{"compound": "tetragonal Fe₅WSi₄", "space_group": "P4/mmm", "method": "DFT-HSE06", "volume [Å³ per atom]": 10.5}
{"compound": "tetragonal Ni₈Ag", "space_group": "I4/mmm", "method": "DFT-PBEsol", "volume [Å³ per atom]": 11.1}
{"compound": "tetragonal RhAu₈", "space_group": "I4/mmm", "system": "ε_[001] = +1.5%, uniaxial", "method": "PET-OMat-S (machine-learned potential)", "volume [Å³ per atom]": 17.5}
{"compound": "tetragonal Ti₂Fe₃Al", "space_group": "P4/mmm", "system": "ε_[001] = +1%, uniaxial", "method": "EAM (force field)", "volume [Å³ per atom]": 14.0}
{"compound": "trigonal TiZr₆Bi", "space_group": "P3", "method": "r²SCAN+D3(BJ)-ATM", "volume [Å³ per atom]": 22.3}
{"compound": "monoclinic CH₅NO₂", "space_group": "Pc", "system": "at 1 GPa", "method": "HSE06+D3", "volume [Å³ per atom]": 8.2}
{"compound": "H3Se2", "space_group": "P1", "system": "at 2 GPa", "method": "DFT (LDA)", "volume [Å³ per atom]": 13.0}
{"compound": "tetragonal LiYbTe₂", "space_group": "P4/mmm", "method": "DFT-PBEsol", "volume [Å³ per atom]": 26.5}
{"compound": "orthorhombic cobalt digermanide (CoGe₂)", "space_group": "Cmce", "system": "ε_[100] = -2%, uniaxial", "method": "DFT-PBEsol", "volume [Å³ per atom]": 13.9}
{"compound": "Sn2Ge2SSe3", "space_group": "I4/mmm", "system": "at 1 GPa", "method": "SCAN", "volume [Å³ per atom]": 23.6}
{"compound": "rhombohedral Nb₅CN₄", "space_group": "R-3m", "method": "DFT-r2SCAN", "volume [Å³ per atom]": 10.9}
{"compound": "orthorhombic CaVO3", "space_group": "Pnma", "method": "r²SCAN+rVV10", "volume [Å³ per atom]": 10.5}